Calculated properties

HISS run on ordinary bond between two Si atoms near the boundary between SiO2 and Si0.75Ge0.25(001) epitaxially strained to Si, 1.6 Å into the Si0.75Ge0.25 from interface 1, total charge 0, reaction: among the atoms of Si-Si + H2O, a step that breaks Si-Si and O-H and forms Si-O, Si-H and Si-O (remark: one path at one site in one model; not checked against measurements) finished: initial-state energy, E_IS, with the lone neutral site and H2O in the gas phase as the energy zero = -0.12 eV, final-state energy on the reaction path, measured from the unreacted neutral site and isolated H2O = 0.19 eV
HSE06 on r2SCAN geometries run on amorphous phase of In-Ga-Zn-O with 3:1:2 cation stoichiometry, O atom (bonded to 3 In and 1 Zn; 3.32 Å from the defect) at interstitial H (charge -1; as a hydroxyl; nearest metals In at 2.7 Å, In at 2.8 Å, In at 2.8 Å, Ga at 2.9 Å and Zn at 3.3 Å) (remark: such values missed their lab check; a learned potential made the glass; it may ionize in a larger cell; metals trap two of the electrons, and in HSE06 such forms are almost never as stable as charge +1) finished: ¹⁷O NMR quadrupolar coupling parameter C_Q = 2.03 MHz
ωB97M-V//ωB97X-D3(BJ) run on gas-phase dissociation InMe(nBu)⁺ → InMe⁺ + nBu (remark: not checked against measurements) finished: energy of dissociation at 0 K = 2.83 eV
a collision-limit estimate on PBE0-D3(BJ) run on gas-phase reaction [Mg(SH)2]2 → 2 Mg(SH)2 (remark: not checked against measurements) finished: log10 of an upper bound on the high-pressure rate constant in s⁻¹ at 200 °C = -1.8, log10 of an upper bound on the high-pressure rate constant in s⁻¹ at 300 °C = 1.8, log10 of an upper bound on the high-pressure rate constant in s⁻¹ at 400 °C = 4.3
RPBE + defect scattering theory run on MoSi2 (space group I4/mmm), interstitial nitrogen (remark: not checked against measurements; only the initial slope, as a whole at.% may add far less) finished: Δρ_0,avg/c in the dilute limit = 109 μΩ cm per at.%
r2SCAN+rVV10 run on 2×2 Ga adatom structure of clean GaN(0001), neutral Sn atom on Ga's site, 1.05 nm² surface cell (remark: the polar slab has an unscreened field) finished: mean length of the Sn atom's bonds to the host (in the top atomic layer (a site that bears an adatom)) = 2.35 Å, mean length of the Sn atom's bonds to the host (in the top atomic layer (a threefold site)) = 2.22 Å, mean Sn–host bond length with Sn two atomic layers below the topmost layer = 2.04 Å, mean length of the Sn atom's bonds to the host (in the fifth atomic layer) = 2.06 Å
DFT-r2SCAN run on Al3Sc (space group Pm-3m), L12 structure, in shear on (111) along [1-10], other stresses relaxed finished: true shear stress at a shear strain of 19.9% = 8.37 GPa, true shear stress at a shear strain of 21% = 8.37 GPa, true shear stress at a shear strain of 22.8% = 8.05 GPa, true shear stress at a shear strain of 24.5% = 6.81 GPa
rev-vdW-DF2 run on W vacancy in freestanding monolayer 2H-WSe2 (remark: such values missed their lab check) finished: transition level ε(-/2-) measured from the VBM = 1.83 eV, transition level ε(-/2-) measured down from the CBM = -0.23 eV, (-1/-2) charge transition level relative to the vacuum level = -3.48 eV
PBE0-D3(BJ)/SMD//B3LYP-D4 with no outer waters run on the aqueous conversion of [Cu(C2H3O2)(H2O)] (linear, singlet, ligand bound by 1 carboxyl O) to [Cu(C2H3O2)(H2O)2] (T-shaped, singlet, ligand bound by 1 carboxyl O), balanced by liquid water; ligand, in any protonation state: acetate (remark: not checked against measurements) finished: standard ΔG at 25 °C = 4.5 kJ mol⁻¹
one-shot HSE06 on r2SCAN+rVV10 orbitals and geometries run on polar o-phase (Pca21) HfO2 (001) film with 6 layers of metal ions and vacuum on both sides, polar axis c, with 1 × (3 O replaced by 2 N) on each face per 26 Å² cell, faces named by its polarization as cut (remark: not checked against measurements; the film left that phase as it relaxed, and what it became depends on the search; the k-mesh can miss a band edge) finished: ionisation energy of the positively polarised face = 7.62 eV, ionization energy of the negative polar surface = 6.24 eV, electron affinity E_vac − E_C on the side with positive bound polarization charge = 3.71 eV, electron affinity χ of the negatively poled surface = 2.33 eV, computed band gap E_g (counting any surface states) = 3.91 eV
RPBE//rev-vdW-DF2 run on the reaction CH3C(O)CHC(CH2)O* → CH3C(O)CHCCH2* + O* on Si-terminated IrSi(011) (axes b < a < c) finished: reaction barrier measured from the adsorbed reactant = 1.16 eV
r2SCAN+rVV10 run on Si dangling bond back-bonded to two N and one O near the Si4O5N2/Si(001) interface, 1.9 Å into the amorphous Si4O5N2 from interface 1, total charge 0, reaction: Si• + H2O → Si-OH + H (remark: one path at one site in one model; an end point may not be fully relaxed; the path dips below its start; not checked against measurements) finished: ΔE_rxn = -0.03 eV